Computed values

## Cl6NaRb2Y in P2_1/c
r2SCAN+rVV10 results
m_e*: 5.00 m₀